Ac3Mg2TaO9 (P-3m1) was studied in r²SCAN, where its actinium 6d occupation number per atom equals 1.1, its occupied Ac 6d band center relative to the valence band maximum equals -2.65 eV, its actinium 5f occupation number per atom equals 0.4, its occupied Ac 5f band center relative to the valence band maximum equals -2.20 eV, its tantalum 5d occupation number per atom equals 2.3 and its occupied Ta 5d band center relative to the valence band maximum equals -4.20 eV.

orthorhombic zirconium cobalt germanide (Zr$_{2}$CoGe) (Pmn2$_{1}$, no. 31) was studied in r²SCAN, where its germanium 4p occupation number per atom equals 3.2 and its normalized first moment of the occupied Ge 4p projected density of states about E$_{F}$ equals -3.03 eV.

Pt8Cu2Sb (C2/m) was studied in r²SCAN, where its platinum 5d occupation number per atom equals 9.0, its normalized first moment of the occupied Pt 5d projected density of states about E$_{F}$ equals -3.34 eV, its copper 3d occupation number per atom equals 9.7, its normalized first moment of the occupied Cu 3d projected density of states about E$_{F}$ equals -2.34 eV, its antimony 5s occupation number per atom equals 1.6 and its normalized first moment of the occupied Sb 5s projected density of states about E$_{F}$ equals -10.85 eV.

Within r²SCAN, tetragonal PdPtZn$_{6}$ intermetallic (P4/mmm, no. 123) is found to have a palladium 4d occupation number per atom of 9.6, a normalized first moment of the occupied Pd 4d projected density of states about E$_{F}$ of -3.57 eV, a platinum 5d occupation number per atom of 9.4, a normalized first moment of the occupied Pt 5d projected density of states about E$_{F}$ of -3.73 eV, a zinc 3d occupation number per atom of 10 and a normalized first moment of the occupied Zn 3d projected density of states about E$_{F}$ of -7.83 eV.

orthorhombic C$_{6}$H$_{8}$BKN$_{4}$ (Cmc2$_{1}$, no. 36) was studied in r2SCAN+rVV10, where its potassium 3p occupation number per atom equals 6.0, its occupied K 3p band center relative to the valence band maximum equals -11.56 eV, its boron 2p occupation number per atom equals 2.1, its occupied B 2p band center relative to the valence band maximum equals -2.92 eV, its carbon 2p occupation number per atom equals 2.9 and its occupied C 2p band center relative to the valence band maximum equals -3.93 eV.

Within r2SCAN+U+rVV10, triclinic NiP$_{2}$F$_{12}$ (P$\bar{1}$, no. 2) is found to have a nickel 3d occupation number per atom of 8.1, an occupied Ni 3d band center relative to the valence band maximum of -1.58 eV, a phosphorus 3p occupation number per atom of 0.8, an occupied P 3p band center relative to the valence band maximum of -5.83 eV, a fluorine 2p occupation number per atom of 5.5 and an occupied F 2p band center relative to the valence band maximum of -2.69 eV.

tetragonal Fe$_{2}$Mn$_{2}$Ti$_{2}$GeSi (P$\bar{4}$m2, no. 115) was studied in r²SCAN, where its germanium 4s occupation number per atom equals 1.4, its normalized first moment of the occupied Ge 4s projected density of states about E$_{F}$ equals -10.08 eV, its germanium 4p occupation number per atom equals 3.5, its normalized first moment of the occupied Ge 4p projected density of states about E$_{F}$ equals -4.21 eV, its silicon 3p occupation number per atom equals 3.4 and its normalized first moment of the occupied Si 3p projected density of states about E$_{F}$ equals -4.25 eV.

Within r²SCAN, monoclinic ZnNaK$_{2}$B$_{5}$O$_{10}$ (C2/c, no. 15) is found to have an oxygen 2p occupation number per atom of 5.0 and an occupied O 2p band center relative to the valence band maximum of -2.87 eV.

hexagonal ZrAuZn intermetallic (P$\bar{6}$m2, no. 187) was studied in r²SCAN, where its zirconium 4d occupation number per atom equals 3.4, its normalized first moment of the occupied Zr 4d projected density of states about E$_{F}$ equals -2.16 eV, its gold 5d occupation number per atom equals 9.6, its normalized first moment of the occupied Au 5d projected density of states about E$_{F}$ equals -5.25 eV, its zinc 3d occupation number per atom equals 9.9 and its normalized first moment of the occupied Zn 3d projected density of states about E$_{F}$ equals -7.53 eV.

Within r²SCAN, CuPd3Se6 (R3) is found to have a copper 3d occupation number per atom of 9.6, a normalized first moment of the occupied Cu 3d projected density of states about E$_{F}$ of -2.89 eV, a palladium 4d occupation number per atom of 8.8, a normalized first moment of the occupied Pd 4d projected density of states about E$_{F}$ of -3.74 eV, a selenium 4p occupation number per atom of 4.4 and a normalized first moment of the occupied Se 4p projected density of states about E$_{F}$ of -3.47 eV.

monoclinic LaRuZn$_{3}$ intermetallic (P2$_{1}$/m, no. 11) was studied in r²SCAN, where its lanthanum 5d occupation number per atom equals 2.8, its normalized first moment of the occupied La 5d projected density of states about E$_{F}$ equals -2.57 eV, its lanthanum 4f occupation number per atom equals 0.3, its normalized first moment of the occupied La 4f projected density of states about E$_{F}$ equals -1.52 eV, its ruthenium 4d occupation number per atom equals 7.7 and its normalized first moment of the occupied Ru 4d projected density of states about E$_{F}$ equals -1.84 eV.

monoclinic Fe$_{2}$MgAsO$_{4}$ (C2/c, no. 15) was studied in r2SCAN+U, where its oxygen 2p occupation number per atom equals 5.2 and its normalized first moment of the occupied O 2p projected density of states about E$_{F}$ equals -5.23 eV.

Within r²SCAN, orthorhombic scandium indium oxide (ScInO$_{3}$) (Pnma, no. 62) is found to have a scandium 3d occupation number per atom of 1.2, an occupied Sc 3d band center relative to the valence band maximum of -2.37 eV, an indium 5s occupation number per atom of 0.5, an occupied In 5s band center relative to the valence band maximum of -4.89 eV, an indium 5p occupation number per atom of 0.7 and an occupied In 5p band center relative to the valence band maximum of -3.06 eV.

Within r²SCAN, tetragonal PdIrLa$_{2}$As$_{2}$O$_{2}$ (P$\bar{4}$m2, no. 115) is found to have a lanthanum 5d occupation number per atom of 1.3, a normalized first moment of the occupied La 5d projected density of states about E$_{F}$ of -4.40 eV, a lanthanum 4f occupation number per atom of 0.2, a normalized first moment of the occupied La 4f projected density of states about E$_{F}$ of -3.56 eV, an iridium 5d occupation number per atom of 7.9 and a normalized first moment of the occupied Ir 5d projected density of states about E$_{F}$ of -3.31 eV.

Within r2SCAN+U, cubic potassium zinc nickel fluoride (K$_{2}$ZnNiF$_{6}$) (Fm$\bar{3}$m, no. 225) is found to have a potassium 3p occupation number per atom of 6.0, an occupied K 3p band center relative to the valence band maximum of -10.98 eV, a zinc 3d occupation number per atom of 10, an occupied Zn 3d band center relative to the valence band maximum of -3.59 eV, a nickel 3d occupation number per atom of 8.1 and an occupied Ni 3d band center relative to the valence band maximum of -1.96 eV.

Within r²SCAN, tetragonal lanthanum copper gallium silicide (LaCu$_{2}$GaSi) (I4mm, no. 107) is found to have a gallium 4s occupation number per atom of 1.2, a normalized first moment of the occupied Ga 4s projected density of states about E$_{F}$ of -6.56 eV, a gallium 4p occupation number per atom of 2.5, a normalized first moment of the occupied Ga 4p projected density of states about E$_{F}$ of -2.68 eV, a silicon 3p occupation number per atom of 3.2 and a normalized first moment of the occupied Si 3p projected density of states about E$_{F}$ of -2.98 eV.